When an O atom (bonded to 1 In and 2 Ga; 1.79 Å from the defect) at interstitial H (charge +1; as a hydroxyl; nearest metals Zn at 2.4 Å, Ga at 2.4 Å, In at 2.6 Å, In at 2.6 Å and In at 2.7 Å) in amorphous In-Ga-Zn-O (In:Ga:Zn = 1:2:1) is calculated with LAK on r2SCAN geometries (remark: such values missed their lab check; a learned potential made the glass), the quadrupole coupling C_Q of ¹⁷O is 4.61 MHz. When intragranular diffusion of Au in bulk Ir is calculated with DFT (r2SCAN) (remark: this method missed its lab check), the activation energy including any defect formation is 3.96 eV. When the etch step (*O)3SiH + H2O(g) → (*O)2SiH(OH) + *OH (H2O breaking the Si-O back bond) on α-cristobalite SiO2(101) with 4.9 Si-H per 100 Å² (cell area 1.63 nm²) is calculated with r2SCAN+rVV10, the length of the new Si-O bond in the product is 1.65 Å and the length of the new O-H bond in the product is 0.96 Å. We ran DFT (r2SCAN) on B transport along the (10-11)/[1-210] symmetric tilt grain boundary in hexagonal close-packed Ru (remark: this method missed its lab check) and found that its energy of the substitutional B above the most stable state of B there is 0.38 eV and its energy of the interstitial B above the most stable state of B there is 0.00 eV. When the reaction SiCl4* → SiCl3* + Cl* on Si-terminated PtSi(011) (axes b < a < c) precovered with 5.1 Cl per nm² (supercell area of 1.58 nm²) is calculated with rev-vdW-DF2 (remark: the barrier may be too high, as the path starts above the reactants' lowest state; the layer rearranges into a higher form than its reference, and a lower one may exist), the Si-Cl distance in the transition state (breaking bond) is 2.17 Å, the magnitude of the transition state's imaginary frequency (rigid slab) is 51 cm-1, the net Bader charge on the adsorbate in the transition state is -0.24 e and the zero-point correction to the forward barrier is -0.03 eV. We ran r2SCAN+rVV10 on a surface N atom (bonded to H and 2 Si, and to Hf of the adsorbate; 0.7 Å below the adsorbate-free surface's top heavy atom) beside intact adsorbed Hf(NMe2)4 on amorphous Si3N4 surface with F and NH densities of 4.3 and 4.3 nm⁻², respectively (0.86 nm⁻² coverage) (remark: one small patch, and a learned potential made the glass; the surface is metastable, as it has a lower form) and found that its bond length N-H is 1.03 Å, its shortest bond length N-Si is 1.75 Å, its longest bond length N-Si is 1.82 Å and its bond length N-Hf (to the adsorbate) is 2.37 Å. We ran HSE06 ΔSCF on an Al atom (bonded to 4 O at 1.73 to 1.85 Å; 2.1 Å from the defect's centre; 5.1 Å into the amorphous Al2O3 from the interface) at an O vacancy (charge +2; 5.2 Å into the amorphous Al2O3 from the interface) in a stack of amorphous Al2O3 film on amorphous In3GaZn2O8 (remark: atoms' shifts narrowly missed their lab check; one small model of the interface; includes a wider rearrangement of the stack; the frozen core made Al's shifts 12% off in test molecules; not converged with the cell's size) and found that its core-level Al 2p binding-energy shift (relative to the same atom without the defect) is 0.84 eV. When a Si dangling bond (backed by two Si and one O) with Sb in place of the Si near the interface of La-doped HfO2/SiO2 on Si(001) (0.4 Å into the Si from interface 4, the lower (001) face of Si against SiO2) is calculated with HISS (remark: one site in one model; not checked against measurements), the passivation reaction energy (negative if exothermic) exchanging atoms with rhombohedral Sb and Si (Fermi level at mid-gap of Si) is -0.12 eV. We ran DFT (r2SCAN) on an N vacancy near the interface of pseudomorphic Al0.25Ga0.75N on GaN(0001) (6.2 Å into the GaN from interface 2, the N face, (000-1), of GaN against Al0.25Ga0.75N, total charge +2, reaction: H in the N vacancy → the vacancy + H on a nearby anion) (remark: one path at one site in one model; not checked against measurements) and found that its forward barrier is 2.30 eV. When thermal ALD of Ni onto the Ni(111) surface, NiCp(NO) pulse, then O3 pulse, then H2 pulse (doses: 10 Pa for 2 s then 100 Pa for 10 s then 100 Pa for 10 s, with 5 s purges) is calculated with a mean-field microkinetic model on rev-vdW-DF2 (worse than guessing on published processes) (remark: this model missed its lab check; may miss an oxide, with no Hubbard U; the model has no sink for the precursor's carbon, so any that stays limits growth; the precursor may go on decomposing, so the real window may end far lower; the film may be impure), the lowest temperature of the ALD window (scanned from 50 to 400 °C) is 175 °C. When interstitial fluorine near the interface between amorphous HfO2 and the underlying amorphous InGaZn4O7 (1.9 Å into the amorphous HfO2 from interface 1, bonded to 3 Hf at charge +1, bonded to 4 Hf at charge -1, Fermi level at the VBM of amorphous InGaZn4O7, against F2 molecules) is calculated with DFT (r2SCAN) (remark: one site in one model; not checked against measurements), the formation energy (charge -1) is -1.41 eV. When acidic Si–O hydrolysis (cluster: Si(OH)2F-OSi(OH)3, model for: SiO2, etchant: aq. H3O⁺) (no extra explicit H2O, [etchant] = 1 M, associative mechanism) is calculated with DLPNO-CCSD(T)/CBS//B3LYP-D4 plus ωB97M-V/SMD solvation (remark: this method missed its lab check; with so few waters the barrier may be far off), the Gibbs energy barrier at 25 °C (largest rise from the reactants or any minimum reached first) is 97.7 kJ/mol and the log10 of the Eyring rate per bond in s⁻¹ (25 °C, 1 mol/L of etchant) is -4.3.